Computed values

## a-InZnO (In:Zn = 2:1), In atom (bonded to 5 O; to 6 O without the defect; 2.86 Å from the defect) at interstitial H (charge +1; as a hydroxyl; nearest metals Zn at 2.4 Å, In at 2.8 Å, In at 2.8 Å, In at 2.9 Å and In at 3.2 Å)
r²SCAN results
remark: such values missed their lab check, which had only other elements; a learned potential made the glass
¹¹⁵In quadrupolar coupling constant C_Q: -269 MHz
η (EFG): 0.72

## amorphous In-Ga-Zn oxide (In:Ga:Zn = 3:1:1), O atom (of a hydroxyl; neighbours Ga at 2.07 Å (which has 5 O), Ga at 2.23 Å (6 O), In at 2.26 Å (6 O); H at 0.984 Å; 0.98 Å from the defect) at interstitial H (charge -1; as a hydroxyl; nearest metals Ga at 2.5 Å, In at 2.7 Å, Ga at 2.7 Å, In at 2.9 Å and Ga at 3.1 Å)
LAK ΔSCF on r2SCAN geometries results
remark: a learned potential made the glass; it may ionize in a larger cell; metals trap two of the electrons, and in HSE06 such forms are almost never as stable as charge +1; includes a lasting rearrangement of the glass; without the cell's charged background, about 0.2 eV higher per unit of positive charge
O 1s core-level binding energy shift relative to the O average in the defect-free film: 1.42 eV

## HfO2 + 12.5 at.% Sc (cation basis), orthorhombic Pbca, antipolar, with 3.12% of O sites empty to balance the dopant charge, -2% biaxial strain relative to the polar phase's (001) plane, lowest-energy orientation for this phase, one Hf28Sc4O62 SQS cell
r2SCAN+rVV10 results
remark: not checked against measurements
pseudocubic short-axis length: 4.929 angstrom
intermediate pseudocubic lattice constant: 5.100 angstrom
maximum pseudocubic lattice parameter: 5.224 angstrom

## a-InGaZnO4 surface at a coverage of 6.9 OH/nm², band of the C-C stretch of CH3 bonded to C (mixed with the rock of CH3 bonded to C; antisymmetric N-C stretch of CH2 bonded to C and N; the higher in wavenumber of 2 such; one mode per cell) at the reacting site before the step O-H* + O-SiH2(NEt2)* → (O)2SiH2* + HNEt2 (earlier: SiH2(NEt2)2 binds at O-H and loses NEt2 as HNEt2), in-plane cell area of 1.2 nm²
r2SCAN+rVV10 results
remark: such values missed their lab check in r2SCAN+rVV10; one small patch, and a learned potential made the glass
harmonic normal-mode frequency: 1071 cm⁻¹